Formula; Space group; Case; Functional; Remark; Result
aqueous-phase reaction of the OH⁻ anion with the cyclic silicon nitride cluster Si(OH)2NH(SiH2NH) that breaks the Si–N bond of Si(OH)2-NH; -; 3 extra explicit H2O, [etchant] = 1 M, associative pathway; LC-ωPBE-D3(BJ)/SMD//B3LYP-D4; "this method missed its lab check; in ωB97M-V/SMD it lies below a neighboring minimum, so is no barrier from that side"; ΔG(TS2, Si–N cleavage + 2 H transfers) vs. separated reactants at 25 °C -1.1 kJ/mol
wurtzite GaN; P63mc; F on N's site, charge +1, spin 1/2, about Cs symmetry, nucleus: Ga with 3 N at 1.90 to 1.91 Å and 1 F at 2.07 Å, 3.44 Å from the atom with the most spin, mean of 2 alike; PBEsol on HSE06 geometries; this charge is never the stable one; "⁶⁹Ga quadrupole coupling constant 72.6 MHz; Voronoi spin population of the atom 0.038 electrons"